{"compound": "ordered In0.5Ga0.5Bi", "space_group": "Amm2", "method": "r2SCAN", "remark": "doubtful: it includes the strain energy of another functional's geometry", "E_form [eV/atom]": 0.0}
{"compound": "CaTiN2", "space_group": "P3m1", "method": "PBEsol", "E_form [eV/atom]": -1.3}
{"compound": "AgScSe2", "space_group": "P3m1", "method": "r2SCAN", "E_form [eV/atom]": -1.3}
{"compound": "La9Rh2Sn3", "space_group": "P-3m1", "method": "r2SCAN", "E_form [eV/atom]": -0.6}
{"compound": "Pt7Sn", "space_group": "Fm-3m", "method": "PBEsol", "E_form [eV/atom]": -0.2}
{"compound": "MgZrNi4", "space_group": "F-43m", "method": "HSE06", "E_form [eV/atom]": -0.3}
{"compound": "CsAgRuCl6", "space_group": "P312", "method": "r2SCAN+rVV10", "remark": "doubtful: it includes the strain energy of another functional's geometry", "E_form [eV/atom]": -1.1}
{"compound": "Bi12ZrO20", "space_group": "I23", "method": "PBEsol", "E_form [eV/atom]": -1.4}
{"compound": "HfSnSe4", "space_group": "C2/m", "method": "RPA@r2SCAN", "E_form [eV/atom]": -0.9}
{"compound": "TaMoW2Co8", "space_group": "P3m1", "method": "r2SCAN", "E_form [eV/atom]": 0.1}
{"compound": "Co5AlCu", "space_group": "I4mm", "method": "PBEsol", "E_form [eV/atom]": 0.0}
{"compound": "TaNbAgCo3", "space_group": "R3m", "method": "r2SCAN", "remark": "doubtful: the cells may be in different spin or electronic states, so their differences needn't come from the stated change", "E_form [eV/atom]": 0.3}
{"compound": "Al8N2AsP3Sb2", "space_group": "C2", "method": "SCAN", "remark": "doubtful: it includes the strain energy of another functional's geometry", "E_form [eV/atom]": -0.7}
{"compound": "ordered Hf0.25Zr0.75O2", "space_group": "C2/m", "method": "PBEsol", "E_form [eV/atom]": -3.5}
{"compound": "Sc3Pt2In", "space_group": "P4/mmm", "method": "HSE06", "remark": "doubtful: it includes the strain energy of another functional's geometry", "E_form [eV/atom]": -1.1}
{"compound": "Li3NbSeTe3", "space_group": "R3m", "method": "HSE06", "E_form [eV/atom]": -0.9}
{"compound": "V2Cu", "space_group": "P-3m1", "method": "PBEsol", "E_form [eV/atom]": 0.2}
{"compound": "Pb6Zn2TeSSe6", "space_group": "I4mm", "method": "r2SCAN", "E_form [eV/atom]": -0.5}
{"compound": "SrMnSO6", "space_group": "P312", "method": "HSE06", "E_form [eV/atom]": -1.7}
{"compound": "ZrSiC2", "space_group": "Pmm2", "method": "PBEsol", "E_form [eV/atom]": 0.4}
{"compound": "SbP3Se6", "space_group": "P21/m", "method": "PET-OMat-S+D3(BJ) (machine-learned potential)", "E_form [eV/atom]": 0.0}
{"compound": "Sb2Se5", "space_group": "C2/m", "method": "r2SCAN+D3(BJ)", "remark": "doubtful: it includes the strain energy of another functional's geometry", "E_form [eV/atom]": -0.1}
{"compound": "ψ-Au3In2", "method": "RPA@r2SCAN", "E_form [eV/atom]": -0.1}
{"compound": "Mo2IrO6", "space_group": "P-3m1", "method": "rMS-RPBEl", "remark": "not the ground state", "E_form [eV/atom]": -1.0}